At the r2SCAN+rVV10 level, a loss peak (mostly the O-H stretch of weakly hydrogen-bonded OH bonded to Si) in the infrared difference spectrum (after less before, reacting groups only, field normal to the surface, 20 cm-1 line width) of the step Hf-O-H* + TiCl4 → Hf-O-TiCl3* + HCl (earlier: HfCl4 binds at O-H and loses Cl as HCl, then H2O replaces the grafted group's Cl with OH, releasing HCl (three times)) on α-cristobalite SiO2(101) with a single-silanol density of 4.9 nm⁻² (1.6 nm² supercell) (remark: not checked against measurements; the product may have lower forms) shows an infrared intensity lost (per cell, as that of one line of the same height) of 26 km/mol.

At the r2SCAN+rVV10 level, a loss peak (mostly the Si-H stretch of SiH bonded to three C) in the infrared difference spectrum (after less before, reacting groups only, field normal to the surface, 20 cm-1 line width) of the step H* + H* → H2(g) (at an atom of a step's edge and the lower terrace's nearest (C-H and Si-H); with very narrow terraces) on stepped 4H-SiC(0001) (bilayer steps, H-covered) (2.6 nm² supercell) (remark: not checked against measurements; the product may have lower forms) shows an infrared intensity lost (per cell, as that of one line of the same height) of 12 km/mol.

At the r2SCAN+rVV10 level, a loss peak (mostly the O-H stretch of weakly hydrogen-bonded OH bonded to two Hf; the higher in wavenumber of 2 such) in the infrared difference spectrum (after less before, reacting groups only, field normal to the surface, 20 cm-1 line width) of the step O-HfCl3* + H2O → O-HfCl2(OH)* + HCl (earlier: HfCl4 binds at O-H and loses Cl as HCl) on amorphous HfO2 surface carrying 6.7 × 10¹⁴ OH/cm² (1.2 nm² supercell) (remark: not checked against measurements; one small patch, and a learned potential made the glass; the product may have lower forms) shows an infrared intensity lost (per cell, as that of one line of the same height) of 1.8 km/mol.

According to r2SCAN+rVV10, a loss peak (mostly the Si-H stretch of SiH bonded to three Si) in the infrared difference spectrum (after less before, reacting groups only, field normal to the surface, 20 cm-1 line width) of the step Si-H* + Hf(MeCp)2Me(OMe) → Si-Hf(MeCp)2(OMe)* + CH4 on Si(100)-(2×1), with one H on each dimer atom (1.2 nm² cell) (remark: not checked against measurements; the product may have lower forms) has an infrared intensity lost (per cell, as that of one line of the same height) of 85 km/mol.